r2SCAN meta-GGA predicts that LiCa₃OsO₆(112̄0) surface (R3̄c) (Ca₂O₂-terminated, with Ca beneath) has a mean in-plane tensile surface stress of 0.6 N/m.

r2SCAN with HSE06 band edges gives a native Y interstitial in hexagonal Y₂O₃ (P3̄m1) a (3+/2+) defect level above the top of the valence band of 4.32 eV, a (3+/2+) defect level below the bottom of the conduction band of 1.43 eV, a (2+/+) defect level above the top of the valence band of 4.47 eV, a (2+/+) defect level below the bottom of the conduction band of 1.28 eV, a (+/0) defect level above the top of the valence band of 5.03 eV and a (+/0) defect level below the bottom of the conduction band of 0.72 eV.

r2SCAN meta-GGA predicts that a statistically disordered mixed crystal of Zr₅Pt₀.₇₅Sb₂.₂₅ (P6₃/mcm) has a mean nearest-neighbour Zr–Pt distance of 2.93 Å, a mean nearest-neighbour Zr–Sb distance of 3.00 Å, an average Pt–Pt nearest-neighbor distance of 3.15 Å, a mean nearest-neighbour Pt–Sb distance of 3.46 Å and an average Sb–Sb nearest-neighbor distance of 3.47 Å.

r2SCAN meta-GGA predicts that melilite-type Ca₂ZnSi₂O₇(101) surface (terminated by O (out of 3 O), with Ca, 2 O (out of 3 O) and Si beneath, from the bulk band edges) has an electron affinity χ of 1.84 eV.

r2SCAN meta-GGA gives vanadium dissolved at low concentration in L10 NiCu (P4/mmm) (remark: it replaces Cu) a solution energy referenced to the solute chemical potential at saturation of -0.34 eV, a change in volume on solute incorporation of 0.7 Å³ per solute atom and a magnetic moment of the solute atom of -0.3 μ_B.

r2SCAN with HSE06 band edges predicts that an Al antisite on the Ga site in ordered Ga₀.₇₅Al₀.₂₅N (Pm) (1b site (0.0, 0.5, 0.5), under growth conditions most favorable to the defect) has a defect formation energy at mid-gap of -0.09 eV.

r2SCAN with HSE06 band edges gives an Er antisite on the Tb site in TbErAg₂Se₄ (Cmm2) (Δμ at the growth limit of lowest defect ΔHf) an E_form at the VBM (q = 0) of 0.02 eV.

HSE06 hybrid DFT predicts that F substituting for S in HfOS (P2₁3) has a (+/0) defect level above the top of the valence band of 3.96 eV and a (+/0) defect level below the bottom of the conduction band of 0.06 eV.

r2SCAN with HSE06 band edges predicts that a native O interstitial in tetragonal scheelite BiVO₄ has a N_unpaired (q = +2) of 2, a N_unpaired (q = 0) of 0.00 and a N_unpaired (q = -2) of 0.00.

r2SCAN with HSE06 band edges predicts that Nb substituting for Zr in CaZrV₂O₈ (I4̄m2) has a (+/0) defect level below the bottom of the conduction band of 0.84 eV, a (0/-) defect level above the top of the valence band of 3.92 eV and a (0/-) defect level below the bottom of the conduction band of 0.06 eV.

r2SCAN+rVV10 gives ZnBeTe₂(122) surface (Pmn2₁) (Te-terminated, with Zn₂Be₂Te₂ beneath, from the bulk band edges) an E_vac − E_VBM of 5.27 eV.

r2SCAN meta-GGA predicts that NbVP(100) surface (Pnma) (P-terminated, with V beneath) has a vacuum work function of 4.60 eV.

r2SCAN meta-GGA gives the (103) surface of NdNi2As2 (I4/mmm) (ending in Ni over As) a vacuum work function of 3.94 eV.

r2SCAN+rVV10 predicts that GaBr₂(100) surface (Pnna) (Ga-terminated, with half a plane of Br and 2 Br beneath, from the bulk band edges) has an E_vac − E_VBM of 6.30 eV.

r2SCAN with HSE06 band edges gives P substituting for As in skutterudite CoAs₃ (Im3̄) (Δμ at the growth limit of lowest defect ΔHf) a defect formation energy at mid-gap of 0.16 eV.

DD-RSH-CAM predicts that a native O interstitial in Sr₂GeO₄ (Fddd) has a (2+/+) defect level above the top of the valence band of 1.42 eV, a (2+/+) defect level below the bottom of the conduction band of 5.89 eV, a (+/0) defect level above the top of the valence band of 2.39 eV, a (+/0) defect level below the bottom of the conduction band of 4.92 eV, a (0/-) defect level above the top of the valence band of 4.49 eV and a (0/-) defect level below the bottom of the conduction band of 2.82 eV.

PBE0 predicts that the Mg-Ti pair (Mg_Zr–Ti_Zr) in baddeleyite (ZrO₂) (remark: the host may rearrange around Mg_Zr–Ti_Zr(+2); the host may rearrange around Mg_Zr–Ti_Zr(+1)) has a (2+/+) defect level above the top of the valence band of 0.64 eV.

PBE0 gives a vacancy of O next to a vacancy of O in HfO2 (Pca21) a metastable (0/-) defect level above the top of the valence band of 5.58 eV and a metastable (-/2-) defect level above the top of the valence band of 5.58 eV.

HSE06 hybrid DFT gives the (010) surface of AlVO4 (P-1) (ending in O over AlO (out of Al2VO2), V, O, O and O, from the bulk band edges) an E_vac − E_VBM of 9.11 eV.

r2SCAN with HSE06 band edges predicts that N substituting for O in SrZr₄(AsO₄)₆ (R3̄) (Wyckoff position 18f (0.01, 0.18, 0.09), at the chemical potential limit most favorable to the defect) has a defect formation energy at mid-gap of 3.73 eV.

r2SCAN meta-GGA predicts that RuIn₃(001) surface (P4₂/mnm) (terminated by half a plane of In, with In beneath) has a vacuum work function of 4.03 eV.

r2SCAN meta-GGA gives Y₃C₄(100) surface (P4/mnc) (terminated by Y (out of Y₃C₃), with Y₂C (out of Y₃C₃), YC₂ (out of Y₃C₃), 2 C, Y₂C₃ (out of Y₃C₃) and Y₃C₄ beneath) a specific surface energy of 1.35 J/m^2.

r2SCAN+U gives trirutile NiTa₂O₆(100) surface (terminated by 3 O, with NiTa₂ beneath) a calculated surface bandgap Eg of 2.91 eV.

r2SCAN with HSE06 band edges predicts that interstitial Li in Mo₂O₄(P₂O₇) (Pnma) (Δμ at the growth limit of lowest defect ΔHf) (remark: further charges may be stable) has a defect formation energy at mid-gap of -0.12 eV.